Simulation summary

crystal, symmetry, theory, net magnetic moment μ [μ_B/atom]
Lu3C4I2, C2/m, r²SCAN+rVV10, 0.00
tetragonal HgKSb, P4/nmm, r²SCAN, 0.00